Simulation summary

Within HSE06, Cu on Ge's site in diamond-cubic Ge [Fd-3m] (at the measured lattice, charge -1, spin 1, about C3v symmetry, nucleus: Ge with 1 Cu at 2.31 Å and 3 Ge at 2.45 Å, 2.31 Å from the atom with the most spin) (remark: the ground state is unsure; probably depends on the cell's size; sensitive to the k-mesh; rough, as it's sensitive to the k-mesh; the isotropic part lacks core polarization) is found to have a germanium-73 hyperfine tensor eigenvalue closest to zero of 5.59 MHz, a ⁷³Ge A-tensor principal component (second largest in magnitude) of 5.59 MHz and a ⁷³Ge A-tensor eigenvalue of largest magnitude of 5.65 MHz.